compound & space group & system & expt. & theory & remark & result \\
\hline
Cd$_{5}$OTe$_{4}$ & I-4m2 & - & - & r²SCAN & - & hole eff. mass (directional harmonic avg.) 0.721 m₀ \\
SrCa2LaNi & P4/mmm & - & - & r²SCAN & - & volume 36.5 A^3/atom \\
SrLuZn$_{2}$Si$_{2}$ & P-3m1 & - & - & HSE12s & - & theoretical E$_{g}$ 0.00 eV \\
HfZrIn & P4/nmm & (110) biaxial strain, ε = -2.4% & - & r²SCAN & - & volume 22.4 A^3/atom \\
Li$_{2}$MgZnSb$_{2}$ & P-4m2 & - & - & SOGGA & without LO-TO splitting & ω$_{max}$(Γ) 353 1/cm \\
TlHfS$_{2}$Cl & P2$_{1}$/m & under uniaxial strain of +1.5% in the [010] direction & - & HSE & - & theoretical E$_{g}$ 2.23 eV \\
Co3PtNi2 & P3m1 & - & - & GGA-PBEsol & - & v$_{t}$ (polycrystal) 3.177 km/s; elastic Debye temperature θ$_{D}$ 467.6 K \\
CuAu$_{4}$Sn & C2/m & - & - & GGA-PBEsol & doubtful: the cell and its end members may not have kept one structure & mixing enthalpy with respect to C2/m Cu$_{5}$Sn and C2/m Au$_{5}$Sn -18.54 meV/atom \\
K$_{2}$Al$_{2}$SeS$_{3}$ & P1 & - & - & PET-MAD-S 1.6 (machine-learned potential) & - & v$_{t}$ (polycrystal) 1.777 km/s; elastic Debye temperature θ$_{D}$ 188.3 K \\
thallous fluoride & P4/nmm & - & - & HSE & - & theoretical E$_{g}$ 3.60 eV \\
LuSc$_{2}$AlN$_{4}$ & R3m & - & - & EV93 & - & hole eff. mass (directional harmonic avg.) 0.408 m₀ \\
Sc$_{3}$CoNi$_{2}$ & P4/mmm & - & - & GGA-PBEsol & - & magnetic moment 0.05 Bohr magnetons per atom \\
B2 cesium iodide & - & at 2 GPa & CsI (B2 (CsCl-type), Pm-3m) at ambient pressure: band gap 6.3 eV & HSE & - & theoretical E$_{g}$ 5.00 eV \\
Mg3Zn2O5 & C2/m & +1.5% biaxial strain in the (010) plane & - & MACE-MPA-0 (machine-learned potential) & - & elastic strain energy 4.439 meV/atom; ⟨σ$_{∥}$⟩ (tension positive) 4.720 GPa \\
Ag$_{2}$SnSTe$_{2}$ & Cmc2$_{1}$ & - & - & MS2 & doubtful: the gap is so narrow that the bands may be crossed or inverted & theoretical E$_{g}$ 0.06 eV \\
Hf$_{2}$PdSb$_{3}$ & P-4m2 & - & - & GGA-PBEsol & doubtful & c-axis unscreened plasma energy 1.720 eV; ρ$_{0λ}$ along c 58.20 10⁻¹⁶ Ω m² \\
CuPt-ordered GaAs$_{0.5}$Sb$_{0.5}$ & - & (0001) biaxial strain, ε = -1.5% & - & r²SCAN & - & a 4.115 angstrom; lattice constant c 20.62 angstrom; theoretical density 5.538 g cm⁻³; mean nearest-neighbor separation 2.494 angstrom; shortest center-to-vertex distance in the As coordination polyhedron 2.450 angstrom; distance from As to its farthest first-shell neighbor 2.501 angstrom \\
Ti3TaZn2 & P-3m1 & - & - & GGA-PBEsol & - & in-plane ρλ product 12.62 10⁻¹⁶ Ω m²; ρ$_{0λ}$ along c 9.878 10⁻¹⁶ Ω m²; Voigt-Reuss-Hill Poisson ratio ν$_{VRH}$ 0.318; polycrystalline longitudinal sound velocity 5.131 km/s; v$_{t}$ (polycrystal) 2.652 km/s; elastic Debye temperature θ$_{D}$ 353.7 K \\
YCuOTe & P4/nmm & - & - & SevenNet-0 (machine-learned potential) & - & ΔE$_{f}$ -1.87 eV per atom \\
Na$_{2}$LaBiSe$_{4}$ & P2/m & - & - & PET-OMat-S (machine-learned potential) & - & B$_{0}$ 34 GPa \\
SrCaCd & P4/nmm & - & - & r²SCAN & - & theoretical density 3.533 g cm⁻³; mean nearest-neighbor separation 3.378 angstrom; a 5.042 angstrom; lattice constant c 8.878 angstrom; mean distance d$_{avg}$ of the 9 nearest atoms from the Cd site 3.517 angstrom \\
AuSnSb & F-43m & - & - & RPA@r2SCAN & - & ΔE$_{f}$ 0.05 eV per atom \\
Al3InN4 & P-43m & - & - & N12 & - & static k value 9.5 \\
Cd4Se2STe & Pm & - & - & HSE & - & ΔE$_{f}$ -0.71 eV per atom \\